{"formula": "4H-SiC", "sg": "P63mc", "case": "Cl on C's site next to Sc on Si's site, 4H polytype, charge +2, on the C site with 4 Si at 1.89 Å and the Si site with 4 C at 1.88 to 1.89 Å", "xc": "r2SCAN meta-GGA", "remark": "such values missed their lab check", "initial-state Si 2p binding-energy shift from the perfect crystal (one atom 4.5 Å from the defect's centre) [eV]": 1.11}
{"formula": "the intermediate in the aqueous cleavage of the Si-C bond of Si(OH)3-CH3 (a cluster model of a low-k organosilicate) by acid hydrolysis with H3O⁺", "case": "no further explicit waters, etchant at 1 mol/L, direct path with no adduct; at this point: with the bond whole", "xc": "B3LYP-D4/C-PCM", "Si-C distance (bond to the leaving group) [Å]": 2.486}
{"formula": "C diffusion along the coincidence interface of Rh(111) with bcc Ta(110)", "case": "6:5 coincidence cell, rotation angle 19.5°, Ta strained by -0.4% and -2.4%", "xc": "DFT (PBEsol)", "remark": "the same calculation in r2SCAN missed its lab check; an idealized interface; metastable, as the host can rebuild around the defect", "energy of the substitutional C above the most stable state of C there [eV]": 1.90}
{"formula": "amorphous Ga-Zn-O with Ga:Zn = 1:1", "case": "O atom (bonded to 2 Ga and 1 Zn; 3.22 Å from the defect) at an O vacancy holding two H (charge 0; as two H on metals; the missing O was bonded to 2 Ga and 1 Zn; nearest metals Ga at 1.8 Å, Zn at 2.0 Å, Zn at 3.0 Å, Zn at 3.1 Å and Ga at 3.2 Å)", "xc": "LAK on r2SCAN geometries", "remark": "such values missed their lab check; a learned potential made the glass; includes a lasting rearrangement of the glass", "quadrupole coupling C_Q of ¹⁷O [MHz]": 4.42}
{"formula": "diffusion of the pair of substitutional P and a vacancy on Si sites along the coincidence interface of tetragonal WSi2(110) with Ti-terminated TiN(111)", "case": "lattices matched 4:9 by surface cells, in-plane rotation 0.2°, TiN lattice strained to fit by 1.2% and 0.4%", "xc": "r2SCAN meta-GGA", "remark": "this method missed its lab check; an idealized interface", "migration barrier (along [-111]) [eV]": 2.71, "migration barrier (in the plane, perpendicular to [-111]) [eV]": 2.71, "migration barrier in the easiest direction minus the bulk's [eV]": 1.73, "migration barrier in the easiest direction minus the bulk's, plus the segregation energy [eV]": 0.47}
{"formula": "O-transfer step from adsorbed CCO to the Ir(100) surface, CCO* → C2* + O*", "xc": "RPBE//rev-vdW-DF2", "remark": "not checked against measurements", "reaction energy (each species adsorbed separately) [eV]": 1.27}
{"formula": "reaction CH3OH* → CH3* + OH* on Ru(0001) precovered with 1.3 cod per nm²", "case": "1.59 nm² cell, cod: 1,5-cyclooctadiene", "xc": "harmonic transition-state theory on rev-vdW-DF2", "remark": "this method missed its lab check on clean surfaces' barriers", "log10 of the forward rate constant in s⁻¹ (200 °C)": -1.9, "log10 of the forward rate constant in s⁻¹ (300 °C)": 0.9, "log10 of the forward rate constant in s⁻¹ (400 °C)": 2.8, "log10 of the backward rate constant in s⁻¹ (300 °C, per site at unit coverages)": -5.9, "log10 of the reaction probability per collision from the gas (300 °C, if the layer doesn't block it)": -10.2}
{"formula": "second intermediate in the aqueous cleavage of the Si-N bond of SiF2-NH in the ring SiF2NH(SiH2NH) (a cluster model of silicon nitride) by F⁻", "case": "3 further explicit waters, etchant at 1 mol/L, associative path; at this point: adduct", "xc": "ωB97M-V/SMD//B3LYP-D4", "Si-N Wiberg bond order (bond to the leaving group)": 0.78, "intrinsic atomic orbital charge on the central Si [e]": 1.96, "intrinsic atomic orbital charge on the leaving N [e]": -1.20}